DFT results

At the r²SCAN+U level, Cs2NiPd3F12 in C2/m, #12 shows an electron DOS mass mde of 12 m_0, a Nc at 300 K of 9.8e+20 cm^-3, a gap to the next-higher conduction band in the same spin channel of 0.02 eV, a hole effective mass of 2.8 m_0, a density of states effective mass of holes of 6.3 m_0 and a 300 K effective density of valence-band states NV of 4e+20 cm^-3.
At the DFT-r2SCAN level, MgPtTeO6 in P-31c shows an electron DOS mass mde of 4.3 m_0, a Nc at 300 K of 2.3e+20 cm^-3, an energy difference between the first and second conduction bands of 0.17 eV, a hole effective mass of 3.3 m_0, a density of states effective mass of holes of 11 m_0 and a 300 K effective density of valence-band states NV of 9.5e+20 cm^-3.
At the DFT-r2SCAN level, tetragonal cesium azide in I4/mcm, #140 shows an electron DOS mass mde of 1.5 m_0, a Nc at 300 K of 4.5e+19 cm^-3, an energy difference between the first and second conduction bands of 0.04 eV, a hole effective mass of 4.6 m_0, a density of states effective mass of holes of 7.5 m_0 and a 300 K effective density of valence-band states NV of 5.2e+20 cm^-3.
According to r²SCAN+rVV10, CsNa2PS4 in I-42m has an electron DOS mass mde of 0.77 m_0, a Nc at 300 K of 1.7e+19 cm^-3, an energy difference between the first and second conduction bands of 1.63 eV, a hole effective mass of 2.8 m_0, a density of states effective mass of holes of 5.0 m_0 and a 300 K effective density of valence-band states NV of 2.8e+20 cm^-3.
At the r²SCAN+rVV10 level, alpha-As2Te3 in C2/m shows an electron DOS mass mde of 0.47 m_0, a Nc at 300 K of 8.2e+18 cm^-3, an energy difference between the first and second conduction bands of 0.08 eV, a hole effective mass of 0.32 m_0, a density of states effective mass of holes of 0.96 m_0 and a 300 K effective density of valence-band states NV of 2.4e+19 cm^-3. In experiments on it, the hole mass is 0.5 m_e.
According to DFT-r2SCAN, La2OSeF2 in P63/m has an electron DOS mass mde of 1.1 m_0, a Nc at 300 K of 2.9e+19 cm^-3, an energy difference between the first and second conduction bands of 0.11 eV, a hole effective mass of 2.1 m_0, a density of states effective mass of holes of 2.4 m_0 and a 300 K effective density of valence-band states NV of 9.6e+19 cm^-3.
At the r²SCAN+U level, Mn7CrO16 in P2/m shows an electron DOS mass mde of 5.5 m_0, a Nc at 300 K of 3.2e+20 cm^-3, a gap to the next-higher conduction band in the same spin channel of 1.20 eV, an E_CBM(opposite spin) − E_CBM of 1.17 eV, a hole effective mass of 6.1 m_0 and a density of states effective mass of holes of 5.7 m_0.
At the DFT-r2SCAN level, Cs2ReH9 in P-62m shows an electron DOS mass mde of 1.2 m_0, a Nc at 300 K of 3.4e+19 cm^-3, an energy difference between the first and second conduction bands of 0.04 eV, a hole effective mass of 15 m_0, a density of states effective mass of holes of 19 m_0 and a 300 K effective density of valence-band states NV of 2.1e+21 cm^-3.